First-principles data

Within r2SCAN, monoclinic yttrium scandium aluminum nitride YScAl₂N₄ (P2/m, No. 10) (+3.6% (001) biaxial strain) is found to have a distance from N to its farthest first-shell neighbor of 2.362 Å and an ε_zz (z normal to the (001) plane) of -1.411 %.

Within r2SCAN, orthorhombic GaAl₂B₂N₅ (Imm2, No. 44) (at 8 GPa) is found to have a distance from N to its farthest first-shell neighbor of 1.909 Å and a dilatation ΔV/V of -2.915 %.

Within r2SCAN, γ-TaNO (+2.4% (100) biaxial strain) is found to have a distance from N to its farthest first-shell neighbor of 2.279 Å and an ε_zz (z normal to the (100) plane) of -2.391 %.

ScAl3N4 (Amm2) (at 8 GPa) was studied in r2SCAN, where its distance from N to its farthest first-shell neighbor equals 2.037 Å and its dilatation ΔV/V equals -3.854 %.

Within HSE06, monoclinic gallium scandium indium nitride GaScIn₂N₄ (Cm, No. 8) (+2% (100) biaxial strain) is found to have a distance from N to its farthest first-shell neighbor of 2.449 Å and an ε_zz (z normal to the (100) plane) of -0.948 %.

Within HSE06, monoclinic PNO (Cc, No. 9) (+2% (001) biaxial strain) is found to have a distance from N to its farthest first-shell neighbor of 1.551 Å and an ε_zz (z normal to the (001) plane) of -1.073 %.

monoclinic NiC₂N₂SeS (Cm, No. 8) (under uniaxial strain of +3% in the [010] direction) was studied in r2SCAN+rVV10, where its distance from N to its farthest first-shell neighbor equals 1.166 Å and its average Poisson strain equals -0.731 %.

triclinic CF₅NS₂ (P1̄, No. 2) (at 4 GPa) was studied in r2SCAN+D3(BJ), where its distance from N to its farthest first-shell neighbor equals 1.217 Å and its dilatation ΔV/V equals -17.98 %.

Sc2InAl2N5 (C2/m) (-1% biaxial strain in the (001) plane) was studied in r2SCAN, where its distance from N to its farthest first-shell neighbor equals 2.383 Å and its ε_zz (z normal to the (001) plane) equals 0.667 %.

Within r2SCAN, orthorhombic Sn₂CN₄ (Aea2, No. 41) (under uniaxial strain of +2.4% in the [001] direction) is found to have a distance from N to its farthest first-shell neighbor of 2.046 Å and an average Poisson strain of -0.171 %.

Y2ScInN4 (Cmmm) (-1.2% biaxial strain in the (001) plane) was studied in r2SCAN, where its distance from N to its farthest first-shell neighbor equals 2.451 Å and its ε_zz (z normal to the (001) plane) equals 0.635 %.

monoclinic Sr₂N₂Cl (C2/c, No. 15) (-3% (001) biaxial strain) was studied in r2SCAN, where its distance from N to its farthest first-shell neighbor equals 1.310 Å and its ε_zz (z normal to the (001) plane) equals 1.886 %.